Calculated properties

* rhombohedral Bi2 Mg1 Se4 (R-3m), Sn replacing Bi, in the growth that favours it most: r2SCAN+rVV10 with HSE06 band edges (remark: further charges may be stable) formation energy in the +1 charge state with the Fermi level at the valence band maximum -0.06 eV, formation energy in the 0 charge state with the Fermi level at the valence band maximum 0.43 eV, formation energy in the -1 charge state with the Fermi level at the valence band maximum 0.82 eV
* cubic Al20 V2 Y1 (Fd-3m), (100) slab, Y (out of YAl4) termination above 4 Al: r²SCAN work function 3.78 eV
* beta-trisilicon tetranitride, Mg replacing Si paired with a N vacancy defect: r²SCAN metastable (+/0) charge transition level above the VBM 0.89 eV, metastable (0/−) charge transition level above the VBM 0.42 eV
* β-Ga2O3 (C2/m), Li on Ga's site next to Li on Ga's site: HSE06 (remark: Li_Ga–Li_Ga(-4) may not be converged) complex binding energy for (Li_Ga-Li_Ga) (q = -4) from Li_Ga (q = -2) + Li_Ga (q = -2) (isolated defects minus complex) -1.49 eV
* B11 TiAu (P4/nmm), (100) slab, TiAu termination above TiAu: r²SCAN work function 3.73 eV
* triclinic As4 Fe1 Si4 (P1), As vacancy defect, site 1a at 0.16 0.02 0.31: r2SCAN with HSE06 band edges (remark: further charges may be stable) unpaired-spin count for q = +1 0.00, unpaired-spin count for q = 0 1, unpaired-spin count for q = -1 0.00, unpaired-spin count for q = -3 0.00
* SrPd2Al9 (I41/amd), (110) surface, ending in half a plane of SrAl over 2 Al: r²SCAN outward relaxation of surface Sr atoms relative to the slab center -0.12 angstrom, outward relaxation of surface Al atoms relative to the slab center -0.26 angstrom
* alpha-quartz SiO2 (P3221), interstitial K: HSE06 (remark: the host may rearrange around K_i(-1)) (+/−) charge transition level above the VBM 6.58 eV, (+/−) charge transition level below the CBM 1.20 eV
* tetragonal Ca1 O8 V2 Zr1 (I-4m2), N replacing O, site 8i at 0.2 0 0.66, in the growth that favours it most: r2SCAN with HSE06 band edges (remark: further charges may be stable) defect formation energy with EF halfway between the VBM and CBM 3.89 eV
* orthorhombic Br1 O4 Y3 (Cmcm), Se replacing Br: HSE06 (+/0) charge transition level above the VBM 0.66 eV, (+/0) charge transition level below the CBM 5.12 eV, (0/−) charge transition level above the VBM 1.97 eV, (0/−) charge transition level below the CBM 3.80 eV
* Cu2ZnSnS4 (I-4), (110) surface, ending in S over CuZn: r²SCAN work function 5.66 eV; vs observed: Cu2ZnSnS4 (I-4): work function 4.68 eV (single crystal, slight residual surface contamination, XPS)
* ordered inverse spinel dizinc titanate, O vacancy defect, site 8d at 0.02 0.26 0.25: r2SCAN with HSE06 band edges (remark: further charges may be stable) (2+/0) charge transition level above the VBM 2.80 eV, (2+/0) charge transition level below the CBM 1.36 eV
* orthorhombic As1 Bi1 Ca2 O6 (Cmc2_1), neutral As vacancy defect, As-rich: r²SCAN E_form 8.85 eV
* beta-germanium(IV) selenide (P2_1/c), As replacing Ge, site 4e at 0.16 0.5 0.3: DD-RSH-CAM (+/0) charge transition level above the VBM 1.61 eV, (+/0) charge transition level below the CBM 1.64 eV, (0/−) charge transition level above the VBM 2.05 eV, (0/−) charge transition level below the CBM 1.20 eV
* Bi3InMo2O12 (C2/c), N on O's site, site 8f at 0.09 0.48 0.09: r2SCAN with HSE06 band edges luminescence band width at 300 K for capture of an electron by the defect with charge 0 0.52 eV
* tetragonal Ba1 O12 Sr3 Ti4 (I4mm), (100) slab, BaSr3O4 termination above Ti4O8, from the bulk band edges: HSE06 EA 0.86 eV